Computed values

rev-vdW-DF2//r2SCAN+rVV10 gives the reaction O-H* + O-Mn(EtCp)* → (O)2Mn* + EtCpH (later ligand exchange; following O-H* + Mn(EtCp)2 → O-Mn(EtCp)* + EtCpH; the grafted Mn is bonded to one O and one OH of the surface) on amorphous SiO2 with an areal OH density of 4.1 groups/nm² (1.45 nm² cell) (remark: r2SCAN+rVV10 missed its lab check on barriers; one patch of a glass that a learned potential made; the reference surface isn't in its lowest form) a ΔE‡ (from the start of the path) of 0.33 eV, a reverse activation energy from the adsorbed products of 0.63 eV and an overall energy barrier including desorption (largest rise from any state to a later one) of 1.18 eV. RPBE//r2SCAN+rVV10 predicts that the reaction Si(SiH3)4(g) → Si(SiH3)3* + SiH3* (dissociative adsorption; Si(SiH3)3 goes to the Ge adatom and SiH3 to the Ge rest atom) at an adatom and the nearest rest atom (bare Ge and bare Ge) on clean Ge(111)-(2×2) with adatoms (1.66 nm² cell) (remark: r2SCAN+rVV10 missed its lab check on barriers) has a surface reaction barrier from the adsorbed reactant, E_act of 0.66 eV, a TS energy vs. separated reactants of 1.05 eV, a reverse barrier of 1.51 eV and a maximum uphill energy along the reaction pathway, from any state to any later one of 1.05 eV. r2SCAN+rVV10 predicts that the reaction GeH3* → GeH2* + H* (decomposition of an adsorbed fragment; the group's H moves to a surface Si atom that is two bonds from its site, and its Ge atom bonds to a surface Si atom that is bonded to its site) at two neighbouring rebonded atoms at a step's foot (Si-GeH3 and Si-H) on stepped Si(001)-(2×1) (rebonded SB steps, otherwise clean) (4.73 nm² cell) (remark: this method missed its lab check on barriers; a bare dimer is flat rather than buckled in some state; a spin crossing wasn't calculated; its electronic state is in doubt; the steps were kept buckled, though a level form with spins is lower in some methods) has an activation energy of 0.57 eV and a reverse barrier of 1.39 eV. r2SCAN+rVV10 gives the etch step (*C)2(*CH)CH + HF(g) → (*C)2CHF + *CH2 (HF breaking the C-C dimer bond) on diamond(100)-(2×1), with one H on each dimer atom (1.01 nm² cell) (remark: this method missed its lab check on barriers) an E(TS) − E(adsorbed reactants) of 2.68 eV, an ETS (relative to separated reactants) of 2.50 eV and a reverse barrier of 1.10 eV.